- SrPbTi2O6 in I4mm, -0.75% uniaxial strain along [100]: DFT (PBE) volume 13.4 Å³ per atom
- Al2GaP2As in P3m1, -1% uniaxial strain along [11-20]: MACE-MPA-0+D3(BJ) (machine-learned potential) energy relative to the unstrained cell 0.755 meV/atom, uniaxial stress, positive in tension -1.161 GPa
- Pr2MnNiO6 double perovskite: PBE+U formation energy -2.78 eV per atom
- Co3Ni2Si10 in C2/m, +6.75% shear strain between [100] and [010]: GFN1-xTB (tight binding) energy relative to the unstrained cell 4.215 meV/atom, shear stress 1.569 GPa